Simulation summary

With PBEsol, we obtain for the band of the Hf-O stretch of OH bonded to Al and Hf (mixed with the Al-O stretch of OH bonded to Al and Hf; one mode per cell) at the reacting site after the step Hf-O-H* + AlMe3 → Hf-O-AlMe2* + CH4 (earlier: HfCl4 binds at O-H and loses Cl as HCl, then H2O replaces the grafted group's Cl with OH, releasing HCl (three times)) on α-cristobalite SiO2(101) with 4.9 single silanols per nm² (1.6 nm² cell) (remark: the product may have lower forms) a d$_{avg}$ of the bonds involved in the stretching mode of 2.075 angstrom. Calculations on the band of the Hf-N stretch of N bonded to two C and Hf (one mode per cell) at the reacting site before the step N-Hf(NH2)(NEtMe)2* + NH3 → N-Hf(NH2)2(NEtMe)* + HNEtMe (earlier: Hf(NEtMe)4 binds at N-H and loses NEtMe as HNEtMe, then NH3 replaces the grafted group's NEtMe with NH2, releasing HNEtMe) on β-Si$_{3}$N$_{4}$(0001) covered with NH$_{2}$ (6.0 nm⁻²) and NH (6.0 nm⁻²) (in-plane cell area of 1.5 nm²) with rev-vdW-DF2 yield a d$_{avg}$ of the bonds involved in the stretching mode of 2.074 angstrom.